* GaN [P6_3mc, hexagonal], Cr substituting for Ga at a mixed (a+c) threading dislocation, Burgers vector b = 1/3⟨11-23⟩, ξ ∥ [0001], glide plane (1-100), most stable core structure found, defect spacing of 10.4 Å along the dislocation line: r²SCAN (remark: this method missed its lab check in Si; may not be converged with the cell's size) defect–dislocation binding energy at midgap E_F, q = 0 at the core and q = +1 in the bulk, positive for attraction 0.84 eV, binding energy to the dislocation in charge state +1 (positive = attractive) 0.96 eV, binding energy to the dislocation in charge state 0 (positive = attractive) 1.48 eV
* W [Im-3m, cubic], W-site Ga impurity at the screw dislocation (b = 1/2⟨111⟩), b = 1/2⟨111⟩, ξ ∥ ⟨111⟩, defect repeated periodically every 8.2 Å along the line: RPBE on PBEsol geometries (remark: the same calculation in r2SCAN missed its lab check) defect–dislocation binding energy, positive for attraction 0.72 eV
* Si [Fd-3m, cubic], O interstitial at the perfect 60° dislocation, Burgers vector 1/2⟨110⟩, line along ⟨110⟩, glide plane (111), core structure: glide set, with a 5/7 ring and its core atoms paired along the line, one defect per 15.4 Å of line: dielectric-dependent r2SCAN hybrid on r2SCAN geometries (remark: the same calculation in r2SCAN missed its lab check) binding energy to the dislocation in charge state 0 (positive = attractive) 1.47 eV
* SiC [P6_3mc, hexagonal], substitutional B on the C site at the Si core of the basal 90° Shockley partial dislocation, 4H polytype, Burgers vector 1/3⟨1-100⟩, line along ⟨11-20⟩, glide plane (0001), core structure: glide set, with the single-period reconstruction, one defect per 12.3 Å of line: r²SCAN (remark: this method missed its lab check in Si) binding energy to the dislocation in charge state -1 (positive = attractive) 0.94 eV, binding energy to the dislocation in charge state +1 (positive = attractive) 2.97 eV, binding energy to the dislocation in charge state 0 (positive = attractive) 1.80 eV
* GaAs [F-43m, cubic], Ga_As at the Ga core of the 90° Shockley partial dislocation, Burgers vector 1/6⟨112⟩, line along ⟨110⟩, glide plane (111), core structure: glide set, with the double-period reconstruction, one defect per 16.0 Å of line: dielectric-dependent r2SCAN hybrid on r2SCAN geometries (remark: the same calculation in r2SCAN missed its lab check in Si) defect–dislocation binding energy at midgap E_F, q = 0 at the core and q = -1 in the bulk, positive for attraction 1.21 eV
* Ge [Fd-3m, cubic], Ga substituting for Ge at an undissociated screw dislocation, Burgers vector 1/2⟨110⟩, line along ⟨110⟩, core structure: glide set, reconstructed with a double period, one defect per 16.1 Å of line: HSE06 on r2SCAN geometries (remark: the same calculation in r2SCAN missed its lab check in Si; an electronic state is unsure) binding energy to the dislocation in charge state -1 (positive = attractive) 0.16 eV
* Ru [P6_3/mmc, hexagonal], In replacing Ru at the 1/3⟨11-20⟩(0001) edge dislocation, b = 1/3⟨11-20⟩, line direction ⟨1-100⟩, slip plane (0001), one defect per 9.3 Å of dislocation line: PBEsol (remark: the same calculation in r2SCAN missed its lab check in other metals) defect–dislocation binding energy, positive for attraction 2.04 eV
* Ir [Fm-3m, cubic], H interstitial at the 1/2⟨110⟩ edge dislocation, Burgers vector b = 1/2⟨110⟩, ξ = ⟨112⟩, glide on (111), linear defect density of 1 per 9.4 Å: PBEsol (remark: the same calculation in r2SCAN missed its lab check in other metals) defect–dislocation binding energy, positive for attraction 0.61 eV